At the r2SCAN meta-GGA level, Zn₄HfN₄ (space group Pnnm, #58) shows an E_form of -0.51 eV per atom.
According to HSE06+D3, NbVS₄ (space group Pmma, #51) has an E_form of -1.10 eV per atom.
According to r²SCAN+rVV10, Ir₂MoO₇ (space group P4₂/mmc, #131) has an E_form of -1.18 eV per atom.
At the r²SCAN+U+rVV10 level, Bi₂CuCoO₆ (space group I4/m, #87) shows an E_form of -1.06 eV per atom.
According to r²SCAN+rVV10, NaScTe₂ (space group R3̄m, #166) has an E_form of -1.41 eV per atom.
According to r2SCAN meta-GGA, CrNiC (space group Pmm2, #25) has an E_form of 0.11 eV per atom.
At the r²SCAN+U level, ScTi₃O₆ (space group I2₁3, #199) shows an E_form of -3.33 eV per atom.
According to r²SCAN+rVV10, Al₂Te₃ (space group P2₁/c, #14) has an E_form of -0.53 eV per atom. Measurements on Al2Te3 (phase not stated) find a formation enthalpy of -76.2 kcal/mol (298 K, calorimetry).
According to r2SCAN meta-GGA, Sn₃BN₅ (space group P2/m, #10) has an E_form of -0.12 eV per atom.
According to r2SCAN meta-GGA, Mn₃Ni₂₄Ge₄Sb (space group Pm3̄m, #221) has an E_form of -0.19 eV per atom.
At the r2SCAN meta-GGA level, Mn4AlSnGe (space group P4/nmm) shows an E_form of -0.12 eV per atom.
According to r2SCAN meta-GGA, TbOsO₄ (space group P2₁/c, #14) has an E_form of -2.35 eV per atom.
According to r²SCAN+U+rVV10, spinel MnFe2O4 (space group Fd-3m) has an E_form of -1.83 eV per atom. As measured, it has a formation enthalpy of -292.8 kcal/mol, or -1.814 eV/atom (spinel, 298 K, galvanic cell EMF).
At the r²SCAN+rVV10 level, Rb₂GeS₃ (space group C2/m, #12) shows an E_form of -1.12 eV per atom.
At the r²SCAN+rVV10 level, LuVBi₂ (space group Cmcm, #63) shows an E_form of -0.42 eV per atom.
According to r2SCAN meta-GGA, Cd₆GaCr₁₆GeAsS₃₁ (space group Cm, #8) has an E_form of -0.95 eV per atom.